Calculated properties

[LAK on r²SCAN geometries] amorphous indium-gallium oxide (1:5 In:Ga), Ga atom (bonded to 4 O; 3.76 Å from the defect) at an O vacancy holding two H (charge +2; as one H on metal and a hydroxyl; the missing O was bonded to 3 Ga; nearest metals Ga at 1.9 Å, Ga at 1.9 Å, Ga at 3.1 Å, Ga at 3.8 Å and Ga at 3.9 Å) (remark: such values missed their lab check; a learned potential made the glass; the sign means little, as η is near 1): ⁷¹Ga C_Q = -18.2 MHz
[HSE06 on r²SCAN geometries] amorphous gallium-zinc oxide (5:1 Ga:Zn), Ga atom (bonded to 5 O at 1.86 to 2.04 Å) (the higher in coupling of 2 such), pristine structure from quench run 8 (remark: such values missed their lab check; a learned potential made the glass): ⁷¹Ga C_Q = 12.6 MHz
[LAK on r²SCAN geometries] amorphous InGaZnO_x (In/Ga/Zn molar ratio 1/4/1), Ga atom (bonded to 5 O; 3.22 Å from the defect) at interstitial H (charge -1; as H on metal; nearest metals Ga at 1.8 Å, In at 1.9 Å, Ga at 2.2 Å, Ga at 3.2 Å and Ga at 3.3 Å) (remark: such values missed their lab check; a learned potential made the glass; usually not the lowest form at this charge; includes a lasting rearrangement of the glass): ⁷¹Ga C_Q = -15.0 MHz